the Σ11 (110)/(-7 -7 12)[1-10] asymmetric tilt grain boundary in bcc W | PBEsol + Landauer transport (remark: the same calculation in r2SCAN missed its lab check) | specific resistance: 1.75 fΩ m² | average electron reflection coefficient, incident from the (110) grain: 60.3 % | average electron reflection coefficient, incident from the (-7 -7 12) grain: 62.2 % | Landauer conductance per unit area: 0.3495 ×10¹⁵ S/m²
the Σ3 (112)[1-10] symmetric tilt grain boundary in fcc Ir | PBEsol + Landauer transport (remark: the same calculation in r2SCAN missed its lab check) | specific resistance: 0.567 fΩ m² | R̄: 53.3 % | Landauer conductance per unit area: 0.9393 ×10¹⁵ S/m²